Crystal, Symmetry, Case, Functional, Remark, Result
amorphous SiO2 with 4.1×10¹⁴ OH/cm², -, "reaction [CHO2]* + Hf(NMe2)4 → NMe2* + [CHO2]Hf(NMe2)3 (Hf(NMe2)4 = tetrakis(dimethylamido)hafnium) at a full inhibitor layer of HCOOH (bound by HCOOH + OH* → CHO2* + H2O; 4.1 per nm²), less one molecule per cell,, simulation cell cross-section 1.45 nm²", rev-vdW-DF2//r2SCAN+rVV10, not checked against measurements; a higher saddle may lie on the way; one patch of a glass that a learned potential made; the slab has a lower form, energy of the transition state with respect to the separated reactants 0.09 eV; ΔE‡ (from the adsorbed state) 0.93 eV
gas-phase DEA reaction SiOBr2 + e⁻ → SiBr2 + O⁻, -, -, ωB97M-V//ωB97X-D3(BJ), not checked against measurements, thermochemical onset at 0 K 3.88 eV
"a single Cu adatom at a B step (with a triangular microfacet), with Al in every second site of its edge, of Cu(111)", -, -, DFT (PBEsol), the added element's arrangement is assumed, energy at the lower step edge relative to the terrace -0.689 eV
"thermal Ru ALD (precursor: Ru(acac)2(CO)2, reactant: O3, substrate: Ru(0001))", -, "doses: 10 Pa for 2 s then 100 Pa for 10 s, with 5 s purges, acac: acetylacetonate", a mean-field microkinetic model on optB88-vdW//rev-vdW-DF2 (worse than guessing on published processes), "this model missed its lab check; the model has no sink for the precursor's carbon, so any that stays limits growth; no sign that the precursor is stable", maximum ALD window temperature in a 50–400 °C scan 400 °C
amorphous InGaZnO4 (cooled at 3 K/ps), -, "In atom (bonded to 6 O; 3.43 Å from the defect) at an O vacancy (charge +2; the missing O was bonded to 1 In, 1 Ga and 2 Zn; nearest metals Zn at 2.1 Å, Zn at 2.2 Å, Ga at 2.2 Å, In at 2.3 Å and Ga at 2.9 Å)", HSE06 on r2SCAN geometries, "such values missed their lab check, which had only other elements; a learned potential made the glass", ¹¹⁵In nuclear quadrupole coupling constant (C_Q) -160 MHz
corundum (aluminum oxide), -, "oxygen vacancy defect neighboring an oxygen vacancy defect, lowest-energy structure taken separately for each charge", DD-r2SCAN, not checked against measurements, E(+1/0) - E_VBM 5.51 eV; linear pressure coefficient of ε(+1/0) − E_VBM -12 meV/GPa; d[E_C − ε(+1/0)]/dP 62 meV/GPa
C in an interstitial site at the (011) twin boundary of MnP-structured NiSi, -, areal solute density 1/0.66 nm⁻², RPBE, not checked against measurements, "segregation energy for the energetically preferred site, interstitial solute in bulk NiSi as reference (negative = stable segregation) -0.59 eV"
baddeleyite-type hafnia, -, "oxygen vacancy defect neighboring niobium substituting for hafnium, O site surrounded by 3 Hf atoms averaging 2.08 Å away, m_tot(q = +2) = 1 μB, m_tot(q = +1) = 0 μB", HISS, "a lower electronic state was found; from an extrapolated curve; such barriers missed their lab check, and real ones can be far lower", "ΔE_b for electron capture, q = +2 (classical, from potential energy curves along the configuration coordinate) 0.33 eV"
diamond cubic Si, Fd-3m, "Ga on Si's site next to Pt on Si's site, net spin 0 μB at charge +1 and 1 μB at charge 0", HISS, -, configuration coordinate displacement ΔQ for the +1/0 transition 2.73 amu^½ Å; peak atomic displacement for the +1/0 charge-state pair 0.14 angstrom
process H2O2 + Si(OH)3(GeH3) → H2O + Si(OH)3(OGeH3) in the aqueous phase, -, "solutes in molecular (undissociated) form, 1 M in pure water, implicit solvation only", DLPNO-CCSD(T)/CBS//B3LYP-D4 plus ωB97M-V/SMD solvation, checked against only a few measurements, change in Gibbs energy on reaction at 25 °C -477.1 kJ mol⁻¹
molybdenum disilicide, "I4/mmm, #139", "In on Si's site at the stacking fault on (110), 1/4[1-11] translation across the fault plane", r2SCAN meta-GGA, -, "QTAIM charge of In in the site adjacent to the fault plane 0.29 e; nearest-neighbor distance of In on the site nearest the fault plane 2.65 angstrom; Q_Bader(In), far from the fault 0.29 e; d_NN(In) far from the fault 2.643 angstrom; defect relaxation volume away from the fault, in the bulk-like region 9.4 Å3"
amorphous In-Ga-Zn-O (In:Ga:Zn = 1:1:4), -, "O atom (bonded to 1 In, 1 Ga and 1 Zn; 3.58 Å from the defect) at an O vacancy (charge +2; the missing O was bonded to 1 In, 1 Ga and 1 Zn; nearest metals Ga at 1.9 Å, In at 2.1 Å, Zn at 2.3 Å, Zn at 3.2 Å and Zn at 3.3 Å)", HSE06 on r2SCAN geometries, "such values missed their lab check; a learned potential made the glass; includes a lasting rearrangement of the glass; the sign means little, as η is near 1", ¹⁷O C_Q -3.06 MHz